DFT results

gaseous FeF(CO)2, name: dicarbonylfluoroiron by r2SCAN-D4//ωB97X-D3(BJ) (remark: not checked against measurements) -> anion vertical detachment energy 2.65 eV
gaseous AlBr3(C2H4), name: tribromo(ethylene)aluminium by binary-encounter-Bethe (BEB) theory on Hartree-Fock orbitals with an ωB97M-V threshold (remark: not checked against measurements) -> electron-impact ionization rate coefficient (Maxwellian electrons, kT = 2 eV) 4.8e-16 m³/s, electron-impact ionization rate coefficient (Maxwellian electrons, kT = 3 eV) 4.3e-15 m³/s, electron-impact ionization rate coefficient (Maxwellian electrons, kT = 5 eV) 2.9e-14 m³/s, electron-impact ionization rate coefficient (Maxwellian electrons, kT = 10 eV) 1.4e-13 m³/s
gaseous MoCp(allyl)(CO)2, name: (allyl)dicarbonyl(cyclopentadienyl)molybdenum by ωB97M-V without VV10//ωB97X-D3(BJ) -> dipole moment 3.90 D
a free-standing (110) film of 12 cation layers cut from tetragonal (P42/nmc) HfO2, indexed on a 3.6 × 3.6 × 5.2 Å cell, bare by r2SCAN on r2SCAN+rVV10 geometries (remark: not checked against measurements; it may have no barrier to the lower form; only metastable) -> surface energy (mean of both faces) 1.7 J/m2, energy relative to the bulk monoclinic (P21/c) phase 384.0 meV per cation, magnitude of the difference between its faces' vacuum levels 0.01 eV
AlCl2/W(110) by rev-vdW-DF2 (remark: a pose with a barely broken bond is lower; some starts fell apart, so it may be short-lived) -> net Bader charge on the adsorbate -0.11 e, work function change on adsorption (one adsorbate per 1.14 nm²) -0.19 eV, highest harmonic wavenumber of the adsorbate 387 cm-1
HCl-induced indium–oxygen bond cleavage in [In(OH)3–OSi(OH)3]⁻ (a molecular model of indium silicate) in aqueous medium, route starting with metal binding of the new group, in 1 M pre-associated etchant with 3 extra explicit solvent waters by ωB97M-V/SMD//B3LYP-D4 (remark: this method missed its lab check; the change with temperature is unreliable; the metal has fewer neighbors than in many solids, so may react far more easily than its film; the metal may hold too few waters; ωB97M-V's barriers on metals are below measured ones; forms with a further bridge, which can be much lower, were left out) -> Gibbs energy barrier at 80 °C (largest rise from the reactants or any minimum reached first) 37.0 kJ/mol, log10 of the Eyring rate per bond in s⁻¹ (80 °C, 1 mol/L of preassociated etchant) 7.4
gas-phase ion-pair formation e⁻ + GeMe3(CF3) → GeMe2(CF3)⁺ + CH3⁻ + e⁻ by B2GP-PLYP-D3(BJ)//ωB97X-D3(BJ) (remark: not checked against measurements) -> thermochemical threshold energy at 0 K 10.73 eV
amorphous SiO2 with 4.1 OH per nm², reaction O-SiH(NMe2)2* + H2O → O-SiH(NMe2)(OH)* + HNMe2 (co-reactant's ligand exchange; following O-H* + SiH(NMe2)3 → O-SiH(NMe2)2* + HNMe2; the grafted Si is bonded to one O of the surface), 1.45 nm² cell by ωB97M-V//r2SCAN+rVV10 with a CCSD(T) cluster correction (remark: r2SCAN+rVV10 missed its lab check on barriers; a higher saddle may lie on the way; one patch of a glass that a learned potential made) -> activation barrier (from the adsorbed state) 0.51 eV, transition-state energy (relative to the separated reactants) 0.04 eV, overall barrier (largest rise from any state to a later one, desorption included) 0.51 eV
gaseous ZrCl4(C2H4), name: tetrachloro(ethylene)zirconium by PBE0-D3(BJ)//ωB97X-D3(BJ) (remark: not checked against measurements) -> vertical ionization energy 10.45 eV, vertical electron affinity 1.21 eV, adiabatic electron affinity 2.09 eV, anion vertical detachment energy 3.31 eV
Ni(iPr-amd)2 adsorbed on Ni/Si-terminated NiSi(111) precovered with 2.6 Si per nm², 1.54 nm² cell, iPr-amd: N,N'-diisopropylacetamidinate by rev-vdW-DF2 (remark: this method missed its lab check on clean surfaces; the surface itself rearranges; the layer rearranges into a higher form than its reference, and a lower one may exist) -> adsorption energy (negative if bound) -3.38 eV
CH3CHCH2 adsorbed on Si-terminated tetragonal WSi2(112) by rev-vdW-DF2 (remark: this method missed its lab check) -> adsorption energy (negative if bound) -1.34 eV, formation energy (against CH4(g) and H2(g)) 1.49 eV
Al1 N1, Li replacing Al, Δμi = 0 for all elements, relative to the elemental phases by r2SCAN with HSE06 band edges (remark: not checked against measurements) -> formation energy with Fermi level in mid gap 3.91 eV, most stable charge with Fermi level in mid gap -2 e
Zr atom adsorbed on free-standing defective graphene with a tetravacancy, one C and its first-neighbour shell being absent by HSE06+rVV10 on r2SCAN+rVV10 geometries (remark: the same calculation in r2SCAN+rVV10 missed its lab check) -> binding energy (at its deepest site, against the free atom, positive if bound) 7.35 eV, energy relative to the free atom (at the transition state for passing through) -7.05 eV, energy relative to an adatom on the pristine sheet (at its deepest site) -5.34 eV, energy relative to an adatom on the pristine sheet (at the transition state for passing through) -5.04 eV
InGaZnO4 quenched into the amorphous state at 270 K ps⁻¹, Zn atom (bonded to 4 O; 2.55 Å from the defect) at interstitial H (charge -1; as a hydroxyl; nearest metals Zn at 2.5 Å, Ga at 2.6 Å, Zn at 2.6 Å, Ga at 2.8 Å and In at 2.8 Å) by DFT (r2SCAN) (remark: not checked against measurements; a learned potential made the glass; it may ionize in a larger cell; metals trap two of the electrons, and in HSE06 such forms are almost never as stable as charge +1; without the cell's charged background, about 0.2 eV higher per unit of positive charge; with the core hole its sign may differ) -> initial-state Zn 1s binding-energy shift (relative to its element's mean in the defect-free film) 0.02 eV, initial-state Zn 1s binding-energy shift (relative to the same atom without the defect) 0.12 eV
4H-SiC, Fe replacing Si, 4H phase, 1×10²⁰ cm⁻³ defects on Si h sites, charge state +1, 1 unpaired spin each, without free-carrier scattering, orientationally averaged by r2SCAN + T-matrix and Boltzmann transport (remark: this method missed its lab check on dopants that give free carriers; the defect's scattering is probably a little low; leaves out scattering by the defect's spin or reorientation) -> lattice thermal conductivity at 200 K 428 W/(m K), lattice thermal conductivity at 400 K 164 W/(m K), lattice thermal conductivity at 600 K 107 W/(m K)
the reaction NH3* → NH2* + H* on Mo(110) precovered with 1.1 PhEt per nm², 1.75 nm² cell, PhEt: ethylbenzene by r2SCAN+rVV10//rev-vdW-DF2 (remark: not checked against measurements) -> reaction energy (each species adsorbed separately) -0.97 eV
amorphous In-Zn oxide (In:Zn = 1:1), O atom (bonded to 2 In and 2 Zn; 3.33 Å from the defect) at interstitial H (charge -1; as a hydroxyl; nearest metals Zn at 2.0 Å, In at 2.4 Å, In at 2.7 Å, In at 2.7 Å and In at 3.0 Å) by DFT (r2SCAN) (remark: such values missed their lab check; a learned potential made the glass; metals trap two of the electrons, and in HSE06 such forms are almost never as stable as charge +1) -> quadrupole coupling C_Q of ¹⁷O -1.59 MHz, field-gradient asymmetry η 0.84
SiI4 adspecies on the Si-terminated (011) surface of PtSi (cell axes b < a < c) by detailed balance with unit sticking on rev-vdW-DF2 (remark: this method missed its lab check on binding energies; a pose with a barely broken bond is lower; some starts fell apart, so it may be short-lived) -> log10 of the desorption rate constant in s⁻¹ (200 °C) 10.0, log10 of the desorption rate constant in s⁻¹ (300 °C) 11.1, log10 of the desorption rate constant in s⁻¹ (400 °C) 11.9
wurtzite Al0.67Sc0.33N with Zn on 4.17% of the cation sites and O on 4.17% of the anion sites, unstressed, disorder represented by a single Al30Sc16Zn2N46O2 quasirandom cell by DFT (LDA) (remark: the same calculation in r2SCAN+rVV10 missed its lab check) -> optical permittivity perpendicular to c 5.37, optical permittivity along c 5.72
clean Si(001)-2×1, band of the rock of GeH2 bonded to Ge and Si (mixed with the rock of GeH2 bonded to Ge; motion of the slab's own bonds; one mode per cell) at the reacting site after the step Ge2H6(g) → Ge2H5* + H* (at neighbouring atoms of two dimers in one row (bare Si and bare Si)), 2.4 nm² cell by r2SCAN+rVV10 (remark: the product may have lower forms; less sure, as it couples to atoms that were held) -> share of the named motion in the band 36 %
first intermediate in the aqueous cleavage of the Si-N bond of Si(NH2)3-N(SiH3)2 (a cluster model of silicon nitride) by acid hydrolysis with H3O⁺, 3 further explicit waters, etchant at 1 mol/L, associative path; at this point: adduct by ωB97M-V/SMD//B3LYP-D4 -> Si-N Wiberg bond order (bond to the leaving group) 0.68, intrinsic atomic orbital charge on the central Si 1.71 e, intrinsic atomic orbital charge on the leaving N -1.34 e, Si-O Wiberg bond order (new bond) 0.41
cyclic CH(SiI3)CHCHCHCH adsorbed on the Si-terminated (10-11) surface of hexagonal MoSi2 by RPBE//rev-vdW-DF2 (remark: the same calculation in rev-vdW-DF2 missed its lab check) -> adsorption energy (negative if bound) -0.10 eV, formation energy (against HI(g), SiH4(g), CH4(g) and H2(g)) 4.78 eV
Ge [Fd-3m], primary Ge recoil, 144-atom cell, T = 0 K, struck atom bound to 4 Ge atoms, initial momentum tilted about 3° from [100] and 52° from the direction of a bonding partner, Ge atom 1.5 Å forward along the recoil axis at a lateral offset of 1.9 Å by r2SCAN molecular dynamics -> greatest kinetic energy of any other atom (after a recoil of 6.91 eV) 1.0 eV, greatest kinetic energy of any other atom (after a recoil of 8.29 eV) 1.3 eV, greatest kinetic energy of any other atom (after a recoil of 9.95 eV) 1.3 eV, greatest kinetic energy of any other atom (after a recoil of 11.9 eV) 1.7 eV, greatest kinetic energy of any other atom (after a recoil of 14.3 eV) 2.2 eV, greatest kinetic energy of any other atom (after a recoil of 15.7 eV) 1.7 eV
β-Si3N4 [P63/m], Sb on N's site, on the N site with 3 Si neighbours at a mean 1.74 Å, net spin 1 μB at charge +1 and 0 μB at charge 0 by DFT (r2SCAN) (remark: it has rearranged away from the named sites; one charge is never the lowest (negative U); such energies were too low in their lab check) -> vertical emission energy if radiative (electron capture at charge +1) 2.49 eV, vertical photoionization energy (electron release from charge 0) 4.75 eV, vertical emission energy if radiative (hole capture at charge 0) 0.24 eV, vertical photoionization energy (hole release from charge +1) 2.50 eV
a-InZnO (In:Zn = 1:5), O atom (neighbours Zn at 2.01 Å (which has 4 O), Zn at 2.02 Å (4 O), In at 2.06 Å (4 O), Zn at 2.07 Å (4 O); 2.97 Å from the defect) at an O vacancy (charge +1; the missing O was bonded to 2 In and 2 Zn; nearest metals Zn at 2.0 Å, In at 2.3 Å, Zn at 2.5 Å, In at 2.9 Å and Zn at 3.3 Å) by LAK on r2SCAN geometries (remark: not checked against measurements; a learned potential made the glass; it may ionize in a larger cell; this form is never the stable one in HSE06) -> isotropic ¹⁷O hyperfine coupling -85.0 MHz, principal ¹⁷O hyperfine value (smallest in size) -73.0 MHz, principal ¹⁷O hyperfine value (middle in size) -73.0 MHz, principal ¹⁷O hyperfine value (largest in size) -107 MHz
gaseous PH2(CF3), name: (trifluoromethyl)phosphine by binary-encounter-Bethe (BEB) theory on Hartree-Fock orbitals with an ωB97M-V threshold (remark: not checked against measurements) -> total electron-impact ionization cross section at 100 eV 7.74 Å², total electron-impact ionization cross section at 200 eV 6.74 Å², total electron-impact ionization cross section at 500 eV 4.29 Å², total electron-impact ionization cross section at 1000 eV 2.69 Å²
Gd-substituted wurtzite Al0.83Sc0.17N (4.17% cation-site substitution), stress-free, single Al38Sc8Gd2N48 special quasirandom structure, collective polarization reversal through the hexagonal-BN-like intermediate by DFT (r2SCAN) -> spontaneous polarization (half the charge switched along c) 120.8 μC/cm²
gaseous Ti(NH2NH)Cl3 by ωB97X-D3(BJ) -> dipole moment 5.88 D
CH3C* on Al-terminated θ-CuAl2(001), surface cell area 1.46 nm² by RPBE//rev-vdW-DF2 (remark: not checked against measurements) -> mean formation energy per adsorbate (0.7 per nm², against CH4(g) and H2(g)) 1.96 eV, mean formation energy per adsorbate (2.7 per nm², against CH4(g) and H2(g)) 1.97 eV
a-InGaO (In:Ga = 3:1), In atom (bonded to 6 O at 2.08 to 2.37 Å) (the lower in coupling of 2 such), pristine, quenched model 3 by DFT (r2SCAN) (remark: such values missed their lab check, which had only other elements; a learned potential made the glass; the sign means little, as η is near 1) -> quadrupole coupling C_Q of ¹¹⁵In 147 MHz, field-gradient asymmetry η 0.98
a-SiC:H with 42 at.% H (modeled as Si40C44H60), reaction Si-Si + NH3 → Si-NH2 + H-Si of one molecule with one Si-Si bond, one site selected for a low-lying transition state, d(Si–Si) = 2.47 Å, attacked Si with 3 C and 1 Si neighbors, leaving Si with 3 C and 1 Si, ∠ at the latter = 101°, 110° and 119° from this bond by PBE0-D3(BJ) on r2SCAN+rVV10 geometries (remark: barely checked against measurements; the glass is a bond-switching model; probably about 0.2 eV too low, to judge by coupled cluster on molecules) -> transition-state energy (relative to the free gas and the empty glass) 1.46 eV, activation barrier (from the molecule's lowest state beside the bond) 0.82 eV
Ge1 Os1 Sc1 [P-62m], structure optimized with r2SCAN by HSE06 + Boltzmann transport with a constant mean free path (remark: the same calculation in r2SCAN missed its lab check; a component's sign depends on the scattering that is assumed; may not be converged; so anisotropic that a polycrystal's value can lie far from the mean; numerically unsure, as it hardly conducts in one direction) -> ordinary weak-field Hall coefficient at 295 K (negative if electron-like) (field along a) -0.626 ×10⁻¹⁰ m³/C, ordinary weak-field Hall coefficient at 295 K (negative if electron-like) (field along c) 67.3 ×10⁻¹⁰ m³/C, ordinary weak-field Hall coefficient at 295 K (negative if electron-like) (averaged over directions) 22.0 ×10⁻¹⁰ m³/C